Simulation summary

We ran harmonic transition-state theory on r²SCAN+rVV10//rev-vdW-DF2 on *CHCHCCH + *O → *CHCHCC + *OH on Ru(10-15) (remark: the same calculation in rev-vdW-DF2 missed its lab check on barriers) and found that its log₁₀(k_1/s⁻¹), forward step, per site with θ = 1 for each adsorbed reactant, T = 200 °C is -1.1, its log₁₀(k_1/s⁻¹), forward step, per site with θ = 1 for each adsorbed reactant, T = 300 °C is 1.4, its log₁₀(k_1/s⁻¹), forward step, per site with θ = 1 for each adsorbed reactant, T = 400 °C is 3.2 and its log10 of the backward rate constant in site⁻¹ s⁻¹ at 300 °C and unit coverages is 2.2.
We ran harmonic transition-state theory on r²SCAN+rVV10//rev-vdW-DF2 on the bond scission of adsorbed (CH3)3CNH2 that gives CH3C(CH2)(CH3)NH2* and H* on molybdenum (110) (remark: the same calculation in rev-vdW-DF2 missed its lab check on barriers) and found that its lg(k_fwd/s⁻¹) at 200 °C is 6.7, its lg(k_fwd/s⁻¹) at 300 °C is 7.7, its lg(k_fwd/s⁻¹) at 400 °C is 8.3, its log10 of the backward rate constant in site⁻¹ s⁻¹ at 300 °C and unit coverages is 1.8 and its log10 of the probability of reaction per surface impingement from the gas at 300 °C is 0.0.